DFT results

Crystal; Space group; Case; Functional; Work function φ [eV]
ScAlHf2N2; P63/mmc; (10-10) surface; r2SCAN; 3.52
W2N3; P63/mmc; (0001) surface; r2SCAN; 7.16
Dy3Ni3Cu; Cmcm; (001) surface, no spin; r2SCAN; 3.64
hexagonal TcTiSi; P-62m, hexagonal; (10-10) surface; r2SCAN; 4.27
YAu4; I4/m; (110) surface; r2SCAN; 4.82
tetragonal CuPt5; I4/mmm, tetragonal; (116) surface; r2SCAN; 5.53
orthorhombic AlCu3; Pmmn, orthorhombic; (100) surface; r2SCAN; 4.89
cubic Ru2ZrMg; Fm-3m, cubic; (110) surface; r2SCAN; 4.29
orthorhombic CuSrGe; Pnma, orthorhombic; (101) surface; r2SCAN; 2.20
orthorhombic Zn2Ag2Sc3; Immm, orthorhombic; (105) surface; r2SCAN; 3.83
orthorhombic NiTiB2; Cmcm, orthorhombic; (111) surface, spin polarisation off; r2SCAN; 4.39
hexagonal Pt3Ca5; P63/mcm, hexagonal; (10-12) surface; r2SCAN; 2.81
monoclinic AgLa6Sb5; C2/m, monoclinic; (10-1) surface; r2SCAN; 3.31
orthorhombic Ru2AcGe2; Fddd, orthorhombic; (111) surface; r2SCAN; 3.02
hexagonal GaNi3Sb; P-6m2, hexagonal; (11-24) surface, spin polarisation off; r2SCAN; 4.63
Zr2Co3Ga; P63/mmc; (11-22) surface, no spin; PBEsol; 4.13